Computed values

Task: estimate the HSE06@PBE result for Pb₂HfZrO₆ (R3m) (under 3 GPa pressure).
Answer: computed band gap 4.04 eV

Task: estimate the r2SCAN result for Na₃Hg (Fm3̄m).
Answer: computed band gap 0.00 eV

Q: What does PBEsol give for indium antimonide (InSb) (P4/mmm) (with the lattice vectors of BiSb)?
A: The computed band gap is 0.00 eV.
When unstrained InSb (ZnS type, F-43m) is measured, the band gap is 0.17 eV (298 K).

Q: What does PBEsol give for La₂BiSb₃ (Aem2) ((001) biaxial strain, ε = -3%)?
A: The computed band gap is 0.00 eV.

Task: estimate the RPBE result for Ta2MoC3 (P-3m1).
Answer: computed band gap 0.00 eV

Q: What does PBE give for B2 TiRu (Pm3̄m) ((111) biaxial strain, ε = +2.4%)?
A: The computed band gap is 0.00 eV.
As measured, unstrained TiRu (B2, Pm-3m) has a band gap of 0 eV (a metal, no gap).

Q: What does WC give for Ca2ZrHfO6 (Fm-3m) (on the lattice of Sr2ZrHfO6)?
A: The computed band gap is 3.40 eV.

Q: What does PBE give for HfZrTi₂O₈ (C222)?
A: The computed band gap is 2.22 eV.

Task: estimate the r2SCAN+SOC result for SnSi₃C₂Ge₂ (P3m1).
Answer: computed band gap 0.00 eV

Q: What does PBEsol give for In₄Te₂SeS (Fmm2) (under 2 GPa pressure)?
A: The computed band gap is 0.00 eV.

Q: What does WC give for InGa3Al2As6 (P3m1)?
A: The computed band gap is 0.24 eV.

Q: What does PW91 give for Au₂AlSn (P6̄m2)?
A: The computed band gap is 0.00 eV.